Computed values

GaBAsSb [Cc, no. 9] by DFT-PBEsol -> transverse elastic wave velocity in the polycrystal 3.214 km s⁻¹, elastic Debye temperature θD 390.4 K
kesterite ZnCu2GeTe4, -1.5% biaxial strain in the (001) plane by MACE-MPA-0 (machine-learned potential) (remark: without LO-TO splitting) -> maximum zone-center phonon frequency (no LO-TO splitting) 190 cm⁻¹
AlTi2C [R-3m, no. 166] by DFT-PBEsol -> V/N 14 A^3/atom
Pd5CdAs [P4/mmm] by DFT-PBEsol -> E_form -0.4 eV per atom
ZnMoZrHf [P4mm, no. 99] by SevenNet-0 (machine-learned potential) -> Hill-averaged shear modulus GH 20.74 GPa, VRH Young's modulus 58.79 GPa, C11 166.5 GPa, C12 127.8 GPa, C13 108.2 GPa, C33 110.7 GPa
IrPdSi2 [Pmc21] by DFT-HSE06 -> E_form -0.8 eV per atom
cubic Mg2Ge by DFT-PBEsol -> cell parameter a 6.359 Å, D_calc 3.132 g cm⁻³, nearest-neighbor distance averaged over all atoms 2.753 Å, avg. distance from Ge to its 8 NNs 2.753 Å [experimental value: a = 6.39 Å, density 3.08 g/cm³ (antifluorite)]
Y2SH4 [R-3m, no. 166] by TM -> directionally averaged hole effective mass (harmonic mean) 0.141 m_0
TaYN2 [P6_3/mmc, no. 194] by TM -> V/N 12 A^3/atom
SrRa2SeS2 [C2/c, no. 15] by HSE12 -> calculated VBM–CBM gap 3.4 eV
Ti3Mo2Pt [P4/mmm] by optPBE-vdW -> bulk modulus B0 178 GPa
Al3IrPtRh [P4mm, no. 99] by SCAN (remark: doubtful: it includes the strain energy of another functional's geometry) -> E_form -1.2 eV per atom
Ti3C2Al [P63/mmc] by PBEsol+DMFT -> calculated VBM–CBM gap 0.0 eV [experimental value: band gap 0 eV (MAX phase, a metal, no gap)]
CaGeS2 [Pm, no. 6] by DFT-HSE06 -> calculated direct gap Eg,dir 0.970 eV
CdSiF6 [R-3, no. 148], -1% biaxial strain in the (10-10) plane by DFT-r2SCAN -> lowest ω_opt(Γ) (< 0 if imaginary) 125.9 cm⁻¹
BiMgBaF [P4/nmm, no. 129] by PET-OMAD-S (machine-learned potential) -> bulk modulus B0 36 GPa
CdSr2PSb [Cmc2_1, no. 36], on the lattice of Sr2CdAsSb by DFT-PBEsol -> lowest ω_opt(Γ) (< 0 if imaginary) 49.34 cm⁻¹
Y2SiC2N6 [C2/m] by DFT-PBEsol -> mean electronic dielectric constant ε∞ 5.166, directionally averaged long-wavelength refractive index 2.273
tetragonal BaO2, +4.5% shear strain between [001] and [110] by GLLB-SC -> calculated VBM–CBM gap 5.4 eV
ordered Al0.75Ga0.25Sb0.75P0.25 [R3m, no. 160] by DFT-r2SCAN -> V/N 27 A^3/atom
half-Heusler IrTiAs, at 2 GPa by DFT-HSE06 (remark: without LO-TO splitting) -> maximum zone-center phonon frequency (no LO-TO splitting) 268 cm⁻¹
HgCaAsCl [R-3m, no. 166] by r2SCAN+D3(BJ) -> D_calc 5.916 g cm⁻³, nearest-neighbor distance averaged over all atoms 2.731 Å, cell parameter a 4.389 Å, unit cell dimension c 35.44 Å, ⟨d⟩ from the Hg site to its 4 NNs 2.751 Å
AuSr2O2I [R-3m, no. 166] by DFT-r2SCAN -> V/N 25 A^3/atom
InGaPAs [Pmc21] by AM05 -> calculated direct gap Eg,dir 0.491 eV